Simulation summary

Task: estimate the r2SCAN+rVV10 result for antipolar Pbca-HfO2 with 6.25% of the host cations replaced by aluminum and 6.25% by niobium (Hf28Al2Nb2O64 SQS supercell, one configuration, matched to the polar phase's (001) plane at -2% biaxial strain, own lowest-energy orientation).
Answer: effective coordination number of Al 5.1, d_mean(Al), bond length 1.949 angstrom, effective coordination number of Hf 6.8, d_mean(Hf), bond length 2.131 angstrom, effective coordination number of Nb 6.5 and d_mean(Nb), bond length 2.044 angstrom

Task: estimate the r2SCAN+rVV10 result for zinc blende AlN with Ga on 4.17% of the cation sites and La on 4.17% of the cation sites (stress-free, one quasi-random Al44Ga2La2N48 cell).
Answer: effective coordination number of Al 4.0, d_mean(Al), bond length 1.898 angstrom, effective coordination number of La 4.0, d_mean(La), bond length 2.295 angstrom, effective coordination number of Ga 4.0 and d_mean(Ga), bond length 1.955 angstrom

Task: estimate the r2SCAN+rVV10 result for magnesium-doped cubic rocksalt AlN (18.8% of cation sites) with a compensating nitrogen deficiency of 6.25% of the N sites (no applied stress, one SQS realization with cell contents Al39Mg9N45).
Answer: effective coordination number of Al 5.4, d_mean(Al), bond length 2.008 angstrom, effective coordination number of Mg 5.5, d_mean(Mg), bond length 2.114 angstrom, effective coordination number of N 5.6 and d_mean(N), bond length 2.021 angstrom

Q: What does r2SCAN+rVV10 give for antimony-doped zinc blende AlN, 8.33 at.% on the cation sublattice (no applied stress, one SQS realization with cell contents Al44Sb4N48)?
A: The effective coordination number of Al is 4.0, the d_mean(Al), bond length is 1.899 angstrom, the effective coordination number of Sb is 3.8, the d_mean(Sb), bond length is 2.167 angstrom, the effective coordination number of N is 3.8 and the d_mean(N), bond length is 1.906 angstrom.

Q: What does r2SCAN+rVV10 give for Hf0.5Zr0.5O2 (polar orthorhombic, Pca2_1) co-doped with Al on 6.25% and Gd on 6.25% of cation sites, with charge-compensating vacancies on 3.12% of the O sublattice (no applied stress, one SQS realization with cell contents Hf14Zr14Al2Gd2O62)?
A: The effective coordination number of Al is 5.0 and the d_mean(Al), bond length is 1.911 angstrom.